First-principles data

With PBEsol, we obtain for strontium calcium selenide (Sr2CaSe3) (P-3m1) an electron band mass of 0.37 m_e. With WC, we obtain for intermetallic TaNi5 (F-43m) (uniaxial strain ∥ [111]: +2.4%) a calculated Eg of 0.00 eV.